First-principles data

IrGe2 (Fm-3m), (110) surface, 8.4 Å film; HSE; electronic DOS in a window of about ±0.2 eV centered on the Fermi energy 0.321 states/eV per atom
NbCuTe2 (P21/m); r²SCAN+SOC; electronic DOS in a window of about ±0.2 eV centered on the Fermi energy 0.309 states/eV per atom